{"formula": "cubic GaP", "case": "native Ga interstitial, charge +2, spin 1/2, about Td symmetry, nucleus: P with 5 Ga at 2.41 to 2.46 Å, 2.41 Å from the atom with the most spin, mean of 4 alike", "xc": "DD-PBE0 on HSE06 geometries", "remark": "the isotropic part lacks core polarization", "A_iso(³¹P) [MHz]": 79.8, "dipolar ³¹P hyperfine coupling T (A∥ = A_iso + 2T) [MHz]": 7.06}